[GGA-PBEsol] Co in P63/mmc, in tension along [2-1-13], other stresses relaxed (remark: not checked against measurements; approximate; only a few wavevectors were tested): Cauchy stress at the first lattice instability (elastic type) = 18.2 GPa, critical engineering tensile strain ε_c for the first lattice instability = 7.9 %
[r²SCAN] HfZrO₄ in Pc, No. 7, La_Hf-N_O complex, ferroelectric orthorhombic phase with alternating (001) planes of Hf and Zr, q = +2, at the O site neighboring 2 Hf at 2.12–2.24 Å and 2 Zr at 2.15–2.26 Å (remark: such values missed their lab check): initial-state chemical shift of the oxygen 1s binding energy, referenced to the perfect host, for the atom with the 3rd highest value among 3 distinct kinds located 3.0 Å from the centre of the defect = 0.03 eV, O 1s BE(defective) − BE(pristine), initial state only, single atom, 2nd highest value of 3 kinds of site at 3.0 Å from the defect centre = 0.44 eV, initial-state O 1s ΔBE referenced to the defect-free host (1 atom, distance to defect center 3.0 Å, algebraic maximum over 3 nonequivalent sites at that distance) = 0.57 eV, initial-state O 1s core-level shift ΔE_B with respect to the perfect crystal for the atom at 3.4 Å from the defect centre = -0.02 eV, initial-state O 1s core-level shift ΔE_B with respect to the perfect crystal for the atom at 3.5 Å from the defect centre = 0.25 eV, initial-state O 1s core-level shift ΔE_B with respect to the perfect crystal for the atom at 3.8 Å from the defect centre = 0.10 eV